Task: estimate the HSE06 result for RbGa5SnP6 (P3m1, #156).
Answer: theoretical band-gap energy 0.92 eV

Q: What does HSE06 give for ScP3O9 (Cc, #9)?
A: The theoretical band-gap energy is 7.34 eV.